compound, space group, method, remark, energy of mixing from YInS3 and LaInS3 in the Pnma structure [meV/atom]
LaY₃In₄S₁₂, "Pm, No. 6", HSE06, doubtful: it includes the strain energy of another functional's geometry, 3.086
LaYIn₂S₆, "Pmn2₁, No. 31", LDA, doubtful: the cell and its end members may not have kept one structure, 1.958